## tetragonal Ti2N(110) on a monoclinic La2SiO5(010) substrate, lattice match 2
r2SCAN+rVV10 results
shortest distance across the interface: 1.94 Å
interface dipole: 1.43 eV

## α-Ta(110) on a tetragonal TlSe(110) substrate
r2SCAN+rVV10 results
shortest distance across the interface: 2.54 Å
interface dipole: 1.14 eV

## rhombohedral As(0001) on a B1 KF(100) substrate
r2SCAN+rVV10 results
shortest distance across the interface: 3.48 Å
interface dipole: 0.522 eV

## tetragonal Sn(110) on a cubic BN(110) substrate
r2SCAN+rVV10 results
shortest distance across the interface: 2.30 Å
interface dipole: -0.372 eV

## cubic Na2S(111) on a cubic Si(111) substrate
r2SCAN+rVV10 results
shortest distance across the interface: 2.24 Å

## I41md TaAs(103) on Ia-3 Gd2O3(110)
r2SCAN+rVV10 results
shortest distance across the interface: 1.93 Å
interface dipole: 2.50 eV

## tetragonal Pt2Si(100) on a cubic Ge(100) substrate, lattice match 3
r2SCAN+rVV10 results
shortest distance across the interface: 2.45 Å
interface dipole: 0.520 eV

## orthorhombic Nb3B4(101) on a cubic In2O3(110) substrate
r2SCAN+rVV10 results
shortest distance across the interface: 1.85 Å
interface dipole: -0.292 eV

## face-centered cubic Au(100) on a sulvanite-type Cu3TaTe4(100) substrate
r2SCAN+rVV10 results
shortest distance across the interface: 2.62 Å
interface dipole: 1.18 eV

## orthorhombic Fe3Al2Si4(001) on a tetragonal CuGaTe2(103) substrate
r2SCAN+rVV10 results
shortest distance across the interface: 2.39 Å
interface dipole: -0.709 eV

## orthorhombic WTe2(001) on an orthorhombic InBr(110) substrate
r2SCAN+rVV10 results
shortest distance across the interface: 3.54 Å
interface dipole: -0.0443 eV

## hexagonal ScB2(11-20) on an orthorhombic Y3GaO6(110) substrate
r2SCAN+rVV10 results
shortest distance across the interface: 1.47 Å
interface dipole: 1.78 eV